{"compound": "Ag2WS4", "space_group": "I-42m", "method": "r²SCAN", "D_calc [g/cc]": 4.91, "E_hull (compound itself excluded from the hull) [meV atom⁻¹]": 63, "E_coh [eV per atom]": 4.03}
{"compound": "LiRu2Si2", "space_group": "I4/mmm", "method": "r²SCAN", "E_form [eV per atom]": -0.42}
{"compound": "KAsS2", "space_group": "P2_1/c", "system": "spin polarization neglected", "method": "r²SCAN+rVV10", "E_form [eV per atom]": -0.76}
{"compound": "Cs2Sr(TeO3)2", "space_group": "R-3m", "method": "r²SCAN+rVV10", "E_form [eV per atom]": -1.88}